DFT results

1. NbNiGe (I4/mmm): MACE-MPA-0 (machine-learned potential) Hill-averaged shear modulus GH 69.76 GPa, Hill Young's modulus EH 186.1 GPa, elastic tensor component C11 251.9 GPa, elastic tensor component C12 160.3 GPa, elastic tensor component C13 147.0 GPa, elastic tensor component C33 271.0 GPa
2. GaAl3As3Sb (Cm): SevenNet-l3i5 (machine-learned potential) Hill-averaged shear modulus GH 28.31 GPa, Hill Young's modulus EH 73.34 GPa, Poisson's ratio from the Hill-averaged bulk and shear moduli 0.295, estimated Vickers hardness (empirical correlation) 4.274 GPa, speed of sound (longitudinal, polycrystalline) 4.880 km s⁻¹, polycrystalline transverse sound velocity 2.629 km s⁻¹
3. rhombohedral Ge3 Lu4 O14 Si1 (R3̄m): MACE-MPA-0 (machine-learned potential) Hill-averaged shear modulus GH 114.9 GPa, Hill Young's modulus EH 291.0 GPa, elastic tensor component C11 353.4 GPa, elastic tensor component C12 128.7 GPa, elastic tensor component C13 132.3 GPa, elastic tensor component C33 372.7 GPa
4. rhombohedral Al1 Au3 Ga1 Sb5 (R3m): PET-OMAD-S (machine-learned potential) Hill-averaged shear modulus GH 7.09 GPa, Hill Young's modulus EH 20.42 GPa, elastic tensor component C11 70.51 GPa, elastic tensor component C12 43.21 GPa, elastic tensor component C13 56.23 GPa, elastic tensor component C33 75.61 GPa
5. hexagonal As1 Ge1 Na1 (P6₃mc): PET-OMAD-S (machine-learned potential) Hill-averaged shear modulus GH 21.48 GPa, Hill Young's modulus EH 53.42 GPa, elastic tensor component C11 79.53 GPa, elastic tensor component C12 19.32 GPa, elastic tensor component C13 18.39 GPa, elastic tensor component C33 49.11 GPa
6. B4P2AsSb (Amm2): PET-OMAD-S+D3(BJ) (machine-learned potential) Hill-averaged shear modulus GH 104.8 GPa, Hill Young's modulus EH 252.6 GPa, Poisson's ratio from the Hill-averaged bulk and shear moduli 0.205, estimated Vickers hardness (empirical correlation) 15.82 GPa, speed of sound (longitudinal, polycrystalline) 7.705 km s⁻¹, polycrystalline transverse sound velocity 4.693 km s⁻¹
7. triclinic Cd2 Hg4 S1 Se2 Te3 (P1): DFT-PBEsol Hill-averaged shear modulus GH 13.85 GPa, Hill Young's modulus EH 37.82 GPa, highest zone-center phonon frequency of the computed cell 251.2 cm⁻¹, enthalpy of mixing ΔH_mix from the Cmc21 end members CdHg₂S₂Se and CdHg₂Te₂Se 7.384 meV/atom, Poisson's ratio from the Hill-averaged bulk and shear moduli 0.366, speed of sound (longitudinal, polycrystalline) 3.011 km s⁻¹
8. rhombohedral Cu1 Ga1 O6 Sn2 (R3): MACE-MPA-0 (machine-learned potential) Hill-averaged shear modulus GH 50.74 GPa, Hill Young's modulus EH 136.8 GPa, elastic tensor component C11 266.3 GPa, elastic tensor component C12 143.1 GPa, elastic tensor component C13 91.69 GPa, elastic tensor component C33 197.7 GPa